[PBEsol] Ag2 Co2 Ge1 Si3 [Pm, monoclinic]: average distance from Si to its 2 nearest neighbors = 2.273 Å, average distance from Ge to its 2 nearest neighbors = 2.346 Å